PET-OMat-S (machine-learned potential) run on Hf3Rh2NiGa3 (space group P-62m) (remark: without LO-TO splitting) finished: maximum zone-center phonon frequency (no LO-TO splitting) = 218 cm⁻¹
r2SCAN run on In3Al3P2As4 (space group C222), neutral As on the Al site (AsAl) (next to 4 As), 24-atom simulation cell finished: average outward relaxation of the first-neighbor shell around the defect = 0.131 angstrom, maximum displacement of a host atom from its unrelaxed position = 0.149 angstrom
HSE06 run on TiMoAl4 (space group I-4m2) finished: D(E) averaged from about 0.4 eV below to about 0.4 eV above EF = 0.432 states/eV per atom
HSE06 run on NbIr3 (space group Pm-3m), Zn substituting for Nb, 1 in 8 finished: D(E) averaged from about 0.4 eV below to about 0.4 eV above EF = 0.316 states/eV per atom
PBEsol run on TiRu2Al (space group P4/mmm), neutral Al on the Ti site (AlTi), 32-atom simulation cell finished: D(E) averaged from about 0.4 eV below to about 0.4 eV above EF = 0.653 states/eV per atom
WC run on NbV2C2 (space group R-3m), neutral C vacancy, 35-atom cell finished: D(E) averaged from about 0.4 eV below to about 0.4 eV above EF = 0.532 states/eV per atom
LDA run on Nb4N5 (space group I4/m), (110) surface, film thickness 19.3 Å finished: D(E) averaged from about 0.2 eV below to about 0.2 eV above EF = 0.222 states/eV per atom
HSE06 run on V3CrMn (space group C2/c), Mn-site Cu (Cu_Mn), substituted fraction x = 1/6 finished: D(E) averaged from about 0.4 eV below to about 0.4 eV above EF = 0.443 states/eV per atom
HSE06 run on HfNb2Ga2 (space group P4/mbm) finished: D(E) averaged from about 0.2 eV below to about 0.2 eV above EF = 0.479 states/eV per atom
PBEsol run on HfIrCoAl (space group F-43m) finished: single-crystal elastic constant C12 = 167.9 GPa, single-crystal elastic constant C44 = 106.7 GPa, maximum site-projected spin moment = 0.934 Bohr magnetons, polycrystalline Poisson's ratio ν (Hill average) = 0.322, polycrystalline longitudinal elastic wave velocity vl = 4.929 km/s, polycrystalline shear wave velocity = 2.525 km/s
PET-OMAD-S (machine-learned potential) run on Ca2Cu3Zn (space group Fmmm), neutral Zn on the Cu site (ZnCu) (site 1 of 2), 36-site supercell, all Δμ = 0 relative to the elemental phases finished: ΔEf = -0.31 eV
HLE17 run on BaAl4O7 (space group Pmn21) finished: E_onset (α = 10 μm⁻¹) = 7.080 eV, reflectance at 589 nm = 5.325 %, n(589 nm) = 1.600, absorption index k at 589 nm = 0.000, n(193 nm) = 1.900, absorption index k at 193 nm = 0.051
HSE06 run on Sn3GeS4Se4, neutral S on the Se site (SSe) (site 3 of 4) in a sheet, 36-site supercell, all Δμ = 0 relative to the elemental phases finished: ΔEf = -0.10 eV
r2SCAN run on Ca2Pd2Ag (space group C2/m), Cd substituting for Ag, 1 in 6 finished: energy of substitution = -0.33 eV
BLYP+D3(BJ) run on Cs2GeBr6 (space group Fm-3m), (111) surface, film thickness 12.3 Å finished: valence band maximum below the vacuum level = 5.62 eV
HSE06 run on Ba2LaRuO6 (space group P-1), neutral O vacancy defect (VO) (site 3 of 3), 30-atom simulation cell (remark: not the ground state) finished: theoretical energy of the lowest unoccupied state relative to the highest occupied state = 0.219 eV, M_tot per cell = 7 Bohr magnetons, maximum site-projected spin moment = 1.835 Bohr magnetons
PBEsol run on Mn2Cr3AlS8 (space group R-3m), neutral Mn on the Cr site (MnCr), 28-atom simulation cell finished: M_tot per cell = 0.903 Bohr magnetons, maximum site-projected spin moment = 3.843 Bohr magnetons
PBEsol run on In6AlP4As3 (space group Cm) finished: theoretical energy of the lowest unoccupied state relative to the highest occupied state = 0.148 eV
PBEsol run on Sc5Ga2Te (space group Fmmm), Ga-site Al (AlGa), substituted fraction x = 1/8 finished: energy of substitution = 0.64 eV
optB86b-vdW run on TaW3 (space group Immm), (010) surface, film thickness 6.7 Å (remark: doubtful) finished: D(E) averaged from about 0.2 eV below to about 0.2 eV above EF = 0.935 states/eV per atom
SOGGA run on TiO (space group P-62m), Rh substituting for Ti (3-fold site), 1 in 18 (remark: doubtful: it includes the strain energy of another functional's geometry) finished: energy of substitution = 4.00 eV
LAK run on PtPdNi2SiGe3 (space group Pm) finished: D(E) averaged from about 0.4 eV below to about 0.4 eV above EF = 0.298 states/eV per atom
r2SCAN run on Ni3Sn2 (space group R-3m), (10-11) surface, film thickness 8.8 Å finished: average nearest-neighbor distance ⟨dNN⟩ = 2.498 angstrom, extent of the slab's atomic coordinates along the surface normal = 7.813 angstrom, smallest interatomic separation = 2.380 angstrom
PET-OMat-S (machine-learned potential) run on CoPt3Cu2 (space group Pmm2) finished: lowest zone-centre optic mode frequency (negative when imaginary) = 64.06 cm⁻¹
r2SCAN run on Ti4ZnInN2 (space group P-6m2), neutral Ti interstitial, 32-atom cell finished: D(E) averaged from about 0.4 eV below to about 0.4 eV above EF = 0.505 states/eV per atom
r2SCAN run on LaIrZn (space group Pnma), (001) surface, 12.3 Å film finished: vacuum work function = 2.46 eV
HSE06 run on Au6Ag5Sn, (010) film, about 9 Å thick ({11-20} on the underlying hexagonal axes), with Cu for the outermost Ag finished: theoretical band gap Eg = 0.00 eV
r²SCAN0 run on monoclinic WO3 (space group P21/c) finished: theoretical largest energy gap near the Fermi level = 3.680 eV, theoretical energy of the lowest unoccupied state relative to the highest occupied state = 3.680 eV; vs lab value: band gap 2.6 eV (n-type)
LDA run on NiCu2Al (space group I4/mmm) finished: D(E) averaged from about 0.2 eV below to about 0.2 eV above EF = 0.422 states/eV per atom, mean Fermi speed = 7.063 10⁵ m/s
HSE06 run on LiTaO2 (space group P63/mmc), (11-20) surface, film thickness 4.3 Å finished: theoretical band gap Eg = 0.34 eV
LDA run on Hf6C3N2O (space group C2/m), (100) surface, film thickness 13.7 Å (remark: doubtful: it includes the strain energy of another functional's geometry) finished: surface energy γ = 2.31 J/m^2
WC run on SnGePbSi5 (space group Cm) (remark: doubtful: it includes the strain energy of another functional's geometry) finished: ΔE_mix vs. P-42m SnGeSi6 and P-42m SnGePb6 = 101.6 meV/atom